At the r²SCAN+rVV10 level, I-43d Sc4C3(110) on Cc Cu2GeS3(010) shows a work of separation per unit area of 2.21 J m⁻² and an interface dipole (ID) of -1.97 eV. At the r²SCAN+rVV10 level, W(110) on ZrC(110) (rock salt structure) shows an interface separation energy of 4.36 J m⁻², a work of adhesion Wad (at most 2γ_metal) of 4.36 J m⁻² and an angle of contact of 83 °. According to r²SCAN+rVV10, SiO2(100) [I-42d] grown on cubic Th3P4(110) has a work of separation per unit area of 1.68 J m⁻² and an interface dipole (ID) of 0.61 eV. At the r²SCAN+rVV10 level, rhombohedral IrF3(10-11) grown on tetragonal MnF2(100) shows a work of separation per unit area of 0.41 J m⁻². According to r²SCAN+rVV10, Fd-3m Si(111) on P-3m1 HfSe2(0001) has a work of separation per unit area of 0.71 J m⁻² and an interface dipole (ID) of -0.88 eV. According to r²SCAN+rVV10, hexagonal Ru7B3(10-10) grown on SiO2(100) [I-42d] (remark: this method failed a lab check: work of separation) has a work of separation per unit area of 1.68 J m⁻². According to r²SCAN+rVV10, tetragonal TaAs(001) grown on orthorhombic SrCO3(101) (remark: this method failed a lab check: work of separation) has a work of separation per unit area of 0.33 J m⁻². At the r²SCAN+rVV10 level, In(101) on LiAlO2(100) (γ-LiAlO2 structure) (remark: this method failed a lab check: a work of adhesion's change between two substrates) shows an interface separation energy of 0.36 J m⁻², a work of adhesion Wad (at most 2γ_metal) of 0.36 J m⁻² and an angle of contact of 108 °.